## hydroxylated monoclinic HfO2(-111), with 2.3 terminal OH, 2.3 bridging OH and 2.3 H2O per nm², one impact of a neutral 25 eV Ar atom, target at 0 K, bombarded at normal incidence, line of incidence 1.16 Å from H (0.2 Å above the surface) and 1.18 Å from O (0.3 Å deep), depth zero at the highest host atom, negative on the vacuum side
r²SCAN molecular dynamics results
remark: one trajectory, not a mean
projectile d_NN (t = 1.2 fs): 2.96 Å
projectile d_NN (t = 7.1 fs): 2.38 Å
projectile d_NN (t = 13 fs): 1.89 Å
projectile d_NN (t = 19 fs): 1.80 Å
projectile d_NN (t = 26.1 fs): 1.93 Å
projectile d_NN (t = 33.9 fs): 2.35 Å

## Si(100)-(2×1), with one Cl on each dimer atom, one impact of a neutral 50 eV Kr atom, incident along the normal, on a line that passes 1.91 Å from Si 1.2 Å below the top and 0.14 Å from Si 2.5 Å below the top, slab at 0 K, depths below the host's highest atom, negative above it
r²SCAN molecular dynamics results
remark: one trajectory, not a mean
projectile d_NN (t = 796.2 fs): 4.08 Å

## amorphous SiO2 (1.4 free OH nm⁻²), one impact of a neutral 25 eV Xe atom, normally incident, aimed 0.34 Å from O at depth 0.6 Å and 1.46 Å from Si at depth 1.2 Å, substrate temperature 0 K, depths relative to the highest substrate atom, negative above it
r²SCAN molecular dynamics results
remark: one trajectory, not a mean; a learned potential made the glass
projectile d_NN (t = 64.3 fs): 2.17 Å
projectile d_NN (t = 85.3 fs): 2.41 Å
projectile d_NN (t = 176.8 fs): 3.29 Å
projectile d_NN (t = 295.3 fs): 2.74 Å
projectile d_NN (t = 416.8 fs): 3.15 Å
projectile d_NN (t = 578.8 fs): 3.16 Å

## reconstructed adsorbate-free β-Si3N4(0001), one impact of a neutral 25 eV Ne atom, θ = 0°, aim point 0.1 Å from the topmost Si, impact parameter 0.10 Å to an Si 0.6 Å below the top and 1.66 Å to an N at the top, T = 0 K, depth positive below the host's top atom, negative above
r²SCAN molecular dynamics results
remark: one trajectory, not a mean
projectile d_NN (t = 35.7 fs): 2.54 Å
projectile d_NN (t = 45.1 fs): 3.03 Å
projectile d_NN (t = 54.4 fs): 3.52 Å

## GaN(0001) with 0.75 ML Cl (three per four top-layer Ga atoms), one impact of a neutral 35 eV Ar atom, target at 0 K, bombarded at normal incidence, line of incidence 1.42 Å from Cl (1.8 Å above the surface) and 0.16 Å from Ga (0.1 Å deep), depth zero at the highest host atom, negative on the vacuum side
r²SCAN molecular dynamics results
remark: one trajectory, not a mean
projectile d_NN (t = 34.6 fs): 1.73 Å
projectile d_NN (t = 39.3 fs): 1.65 Å
projectile d_NN (t = 58.1 fs): 2.14 Å
projectile d_NN (t = 108.5 fs): 2.41 Å
projectile d_NN (t = 147.5 fs): 2.96 Å
projectile d_NN (t = 172.2 fs): 3.79 Å